Calculated properties

Q: What does r²SCAN+rVV10 give for the etch step *Ta + *OH + HF(g) + H2O(g) → *Ta-F + H2O(g) + H2O(g) (HF turning OH into H2O, with H2O as the proton's relay) on a-Ta₂O₅ surface with OH coverage of 4.7 nm⁻² (at a site with one Ta that starts bonded to O at 1.88, O at 1.89, O at 1.90, O at 1.91 and O at 2.05 Å, 1.27 nm² cell) (remark: not checked against measurements; one patch of a glass that a learned potential made; the surface is metastable, as it has a lower form)?
A: The co-adsorption energy of both molecules before reaction (negative if bound) is -1.58 eV, the reaction energy (from the separated reactants to the separated products) is -0.41 eV, the reaction energy (from the separated reactants to the separated products, at the best site found) is -0.57 eV and the reaction energy (from the separated reactants to the adsorbed products, before desorption) is -2.05 eV.

Q: What does ωB97M-V/SMD//B3LYP-D4 give for the aqueous cleavage of the Ge-Ge bond of Ge(GeH3)3-GeH3 (a cluster model of germanium) by OH⁻ with N(CH3)4⁺ (3 further explicit waters, etchant at 1 mol/L, its parts already together, direct path with no adduct) (remark: this method missed its lab check; ωB97M-V's barriers for Ge and SiGe are far above those from measured etch rates)?
A: The Gibbs energy barrier at 25 °C (largest rise from the reactants or any minimum reached first) is 110.1 kJ/mol and the log10 of the Eyring rate per bond in s⁻¹ (25 °C, 1 mol/L of preassociated etchant) is -6.5.

Q: What does RPBE//rev-vdW-DF2 give for the reaction MoH2Cp2(g) + 7 NH3(g) → MoN(s) + 2 C2H2(g) + 6 HCN(g) + 23/2 H2(g) (remark: this method missed its lab check, putting depositions too far uphill)?
A: The electronic reaction energy is 15.52 eV, the reaction free energy with each gas at 1 bar (200 °C) is 5.39 eV, the reaction free energy with each gas at 1 bar (300 °C) is 3.82 eV and the reaction free energy with each gas at 1 bar (400 °C) is 2.22 eV.

Task: estimate the r²SCAN molecular dynamics result for one impact of a neutral 25 eV Ne atom on rearranged form of amorphous Si3N4 with NH2 and NH (incident along the normal, aimed at a point 0.1 Å from the highest Si atom, on a line that passes 0.60 Å from H 0.7 Å above the top and 0.66 Å from N at the top, slab at 0 K, depths below the host's highest atom, negative above it) (remark: one trajectory, not a mean; a learned potential made the glass).
Answer: kinetic energy of the slab (at 27.4 fs) 14.45 eV, kinetic energy of the slab (at 36.4 fs) 10.75 eV, kinetic energy of the slab (at 48.4 fs) 7.73 eV, kinetic energy of the slab (at 59.7 fs) 8.78 eV, kinetic energy of the slab (at 70.5 fs) 6.18 eV and kinetic energy of the slab (at 80.2 fs) 7.44 eV

Task: estimate the rev-vdW-DF2 result for O at a subsurface interstitial site of Al-terminated NiAl(100) (the most weakly bound atom of an adsorbed layer of 4.5 O atoms/nm² (3 per cell), with the others left on the surface, most stable site up to 2.15 Å deep) (remark: the layer reconstructs the surface, and other reconstructions may be lower; a host atom moved far off its site).
Answer: vibrational frequency of O in the fixed host (lowest of three modes) 205 cm⁻¹, vibrational frequency of O in the fixed host (middle of three modes) 396 cm⁻¹ and vibrational frequency of O in the fixed host (highest of three modes) 439 cm⁻¹

Task: estimate the DFT-HSE06 result for cerium replacing aluminum (Ce_Al) in magnesium aluminate spinel.
Answer: distance from the Ce atom to its nearest neighbour, O (charge +1) 2.17 Å, displacement of the Ce atom from the lattice site (charge +1) 0.00 Å, distance from the Ce atom to its nearest neighbour, O (charge 0) 2.26 Å, displacement of the Ce atom from the lattice site (charge 0) 0.01 Å, distance from the Ce atom to its nearest neighbour, O (charge -1) 2.28 Å and displacement of the Ce atom from the lattice site (charge -1) 0.05 Å

Task: estimate the r²SCAN on an unrelaxed geometry taken from a crystal result for gaseous Al2Cu2(OiPr)10 (from the crystal with space group P21/c, 2 formula units per primitive cell, an ordered model of a disordered crystal).
Answer: energy of the S = 1 state relative to the broken-symmetry S = 0 state 4.0 kJ/mol and energy of the S = 0 state relative to the broken-symmetry S = 0 state 47 kJ/mol

Task: estimate the DFT-HSE06 result for the zinc–vacancy complex (Zn_In–V_In) in bixbyite indium oxide (in its lowest form at each charge) (remark: the supercell may bias an open shell's anisotropy; not checked against measurements).
Answer: change in formation energy at a hydrostatic volume change of -1.5% (charge -1, Fermi level at the valence band top) -27 meV, change in formation energy at a hydrostatic volume change of +1.5% (charge -1, Fermi level at the valence band top) 3 meV, change in formation energy at -2% biaxial strain in the (001) plane in the most favourable orientation (charge -1, Fermi level at the valence band top) -202 meV, change in formation energy at +2% biaxial strain in the (001) plane in the most favourable orientation (charge -1, Fermi level at the valence band top) -151 meV, change in formation energy at -1% strain under uniaxial stress along [110] in the most favourable orientation (charge -1, Fermi level at the valence band top) -90 meV and change in formation energy at +1% strain under uniaxial stress along [110] in the most favourable orientation (charge -1, Fermi level at the valence band top) -53 meV

Task: estimate the r²SCAN on r²SCAN+rVV10 geometries result for intact adsorbed Hf(NMe2)4 on NH₂-, OH- and NH-terminated amorphous Si₂N₂O (1.7, 3.4 and 3.4 per nm², respectively) (coverage 0.85 per nm²) (remark: one small patch, and a learned potential made the glass; the surface is metastable, as it has a lower form).
Answer: shift of the vacuum level by the adsorbate (relative to the adsorbate-free surface) -0.36 eV

Task: estimate the rev-vdW-DF2 result for Bi on Mo's site in free-standing monolayer 2H-MoTe2 (remark: not checked against measurements).
Answer: formation energy when neutral (from solid Bi and bcc Mo) 3.60 eV

Task: estimate the r²SCAN-D4//rev-vdW-DF2 result for gaseous InC7H17O2 in the saturated vapor over solid In2(mmp)2(Me)4 (molecular crystal, space group P21/c, 2 formula units per primitive cell) (remark: the same calculation in rev-vdW-DF2 missed its lab check on differences between like compounds; melting and decomposition are ignored; this method overstates metal-organics' vapor pressures, on average over tenfold).
Answer: mole fraction (at the temperature where the vapor pressure is 1 Torr) 9.5e-07

Task: estimate the optB88-vdW//rev-vdW-DF2 result for the dissociation of adsorbed HCOOH into adsorbed CHOH and O on C₆H₆-precovered Mo(321) (1.2 C₆H₆ per nm²) (1.67 nm² cell) (remark: the same calculation in rev-vdW-DF2 missed its lab check on clean surfaces' barriers).
Answer: activation barrier from the adsorbed reactant 0.48 eV and reverse activation barrier from the separately adsorbed products 1.70 eV

Task: estimate the transition-state theory on r²SCAN+rVV10 result for an isolated Ir adatom at a close-packed step edge of Pt(100) (remark: this method missed its lab check on barriers; the adatom is metastable, as it's lower once it enters or rearranges the surface; functionals disagree on its spin).
Answer: rate per path of hopping along the step's foot (25 °C) 0.00014 s⁻¹, rate per path of hopping along the step's foot (100 °C) 0.28 s⁻¹, rate per path of hopping along the step's foot (250 °C) 1600 s⁻¹ and rate per path of hopping along the step's foot (400 °C) 200000 s⁻¹

Task: estimate the ωB97M-V/SMD//B3LYP-D4 with no outer waters result for the aqueous conversion of [WO(C7H4O3)(OH)2(H2O)] (distorted octahedral, singlet, ligand bound by 1 carboxyl O and 1 phenolic O) to [WO2(C7H5O3)(OH)(H2O)] (octahedral, singlet, ligand bound by 1 carboxyl O and 1 phenolic O, protonated at carboxyl O) (balanced by liquid water; ligand, in any protonation state: salicylate) (remark: not checked against measurements).
Answer: standard Gibbs energy change at 25 °C -8.0 kJ/mol

Q: What does DFT-HSE06 give for the nitrogen–tantalum complex (N_O–Ta_Hf) in monoclinic hafnium oxide (charge +1, spin 1/2, on the O site with 3 Hf at a mean 2.08 Å, about C1 symmetry, nucleus: Hf with 6 O at 2.03 to 2.24 Å and 1 N at 2.22 Å, 2.22 Å from the atom with the most spin) (remark: hardly checked against measurements for such a metal; this charge is never the stable one; the isotropic part lacks core polarization)?
A: The isotropic ¹⁷⁷Hf hyperfine coupling a is -15.9 MHz and the axial ¹⁷⁷Hf hyperfine coupling b (A∥ = a + 2b) is -0.61 MHz.

Task: estimate the r²SCAN on HSE06 geometries result for manganese replacing hafnium (Mn_Hf) in zircon-type hafnium silicate (charge +1, spin 2, about Cs symmetry, nucleus: Si with 4 O at 1.59 to 1.64 Å, 2.64 Å from the atom with the most spin) (remark: the ground state is unsure; the isotropic part lacks core polarization).
Answer: isotropic ²⁹Si hyperfine coupling a -3.67 MHz and axial ²⁹Si hyperfine coupling b (A∥ = a + 2b) -0.79 MHz